Simulation summary

LiSi2P5 (No. 11) by r2SCAN+rVV10 → formation energy from the elements -0.26 eV atom⁻¹
CuTeCl (Cmcm) by DFT-r2SCAN → formation energy from the elements -0.36 eV atom⁻¹
CeBiO6I (No. 29) by r2SCAN+D4 → formation energy from the elements -1.80 eV atom⁻¹
thallous perrhenate (TlReO4) (No. 4) by DFT-r2SCAN → formation energy from the elements -1.65 eV atom⁻¹
Na2PtI6 (P312) by r2SCAN+rVV10 → formation energy from the elements -0.66 eV atom⁻¹
Pd3Na7As (No. 160), NM calculation by DFT-r2SCAN → formation energy from the elements -0.18 eV atom⁻¹
Au2CdSe4 (No. 81) by r2SCAN+rVV10 → formation energy from the elements -0.18 eV atom⁻¹
wurtzite lithium fluoride by PBE0 → formation energy from the elements -3.07 eV atom⁻¹; vs measured: LiF (Fm-3m): formation enthalpy = -616.93 kJ/mol (298 K)
Ti2AgK3O6 (No. 38) by DFT-r2SCAN → formation energy from the elements -2.32 eV atom⁻¹
Zn2RuLu (No. 225) by DFT-r2SCAN → formation energy from the elements -0.20 eV atom⁻¹
Co2MoU (No. 17) by DFT-r2SCAN → formation energy from the elements 0.17 eV atom⁻¹
RhSCl (No. 59) by r2SCAN+rVV10 → formation energy from the elements -0.76 eV atom⁻¹
stannite copper manganese tin selenide (No. 121) by DFT-r2SCAN → formation energy from the elements -0.49 eV atom⁻¹
K3TaSe4 (I-43m) by r2SCAN+rVV10 → formation energy from the elements -1.30 eV atom⁻¹
thallium magnesium trichloride (TlMgCl3) (No. 194) by r2SCAN+rVV10 → formation energy from the elements -1.83 eV atom⁻¹
Cs2LiLaI6 (C2/m) by r2SCAN+rVV10 → formation energy from the elements -1.70 eV atom⁻¹
SnAu2 (No. 62) by DFT-r2SCAN → formation energy from the elements -0.04 eV atom⁻¹
LiLuO2 (R-3m) by DFT-r2SCAN → formation energy from the elements -3.09 eV atom⁻¹
Zr3Pd (P4/mmm) by DFT-PBE → formation energy from the elements -0.36 eV atom⁻¹
Ga2Mg3As4 (No. 164) by r2SCAN+rVV10 → formation energy from the elements -0.41 eV atom⁻¹
CaCoSi (P4/nmm) by r2SCAN+rVV10 → formation energy from the elements -0.48 eV atom⁻¹
Ga2AgSbTe2 (No. 36) by HSE06+D3 → formation energy from the elements -0.25 eV atom⁻¹
NbAlPbSrO6 (No. 216) by DFT (LDA) → formation energy from the elements -2.94 eV atom⁻¹
Li2SiP2 (No. 9) by r2SCAN+rVV10 → formation energy from the elements -0.60 eV atom⁻¹